DFT-PBEsol gives Rh3Ag (P4/mmm) a θD^el of 409.3 K.